Within OFR2, ZnCuSr₂ in R3m (on the lattice of Sr2PtZn) is found to have a DOS within ~0.2 eV of EF of 0.714 states/eV per atom and a mean Fermi velocity ⟨vF⟩ of 4.863 10⁵ m/s. ZnMo₄C₂P in P6̄m2 was studied in HSE06 hybrid DFT, where its DOS within ~0.2 eV of EF equals 0.340 states/eV per atom. Sc2HfGa5 in I4mm was studied in r2SCAN meta-GGA, where its DOS within ~0.2 eV of EF equals 0.425 states/eV per atom. Within DFT (PBEsol), HfNb3P4 in Pm-3m (remark: doubtful) is found to have a DOS within ~0.2 eV of EF of 0.751 states/eV per atom.